Simulation summary

hybrid DFT (HSE06) run on SrAgCrSe3 (P21/m), point defect Br_{Se} (next to 3 Ag and 1 Cr), dopant: Br, 8.33% (remark: doubtful) finished: theoretical largest spacing between adjacent energy levels near the Fermi level = 0.925 eV
PET-MAD-S 1.6 (machine-learned potential) run on SrAg5Al7 (Imm2) finished: bulk modulus K = 81 GPa
DFT-PBEsol run on Ta5Mo4Co(110) surface (P4/mmm), 6.8 Å thick film finished: net spin moment = 0.04 Bohr magnetons per atom
r²SCAN+rVV10 run on BaPd2P4(100) surface (I4/mmm), 3.4 Å thick film (remark: doubtful) finished: DOS within ~0.2 eV of EF = 0.328 states/eV per atom
r²SCAN+SOC run on Ga6PSb5 (Pm) finished: DOS within ~0.4 eV of EF = 0.029 states/eV per atom
MS-PBEl run on 4H-elemental silver finished: DOS within ~0.2 eV of EF = 0.274 states/eV per atom, avg. Fermi velocity vF = 13.68 10⁵ m/s
DFT (r2SCAN) run on ZrCoGe (P4/nmm) finished: cell length a = 3.814 angstrom, lattice constant c = 6.427 angstrom, density = 7.913 g/cc, ⟨dNN⟩ = 2.525 angstrom, shortest interatomic distance = 2.406 angstrom
DFT (LDA) run on AgGeSeS2 (C2/m), isolated sheet, 2 monolayers finished: theoretical band gap Eg = 0.00 eV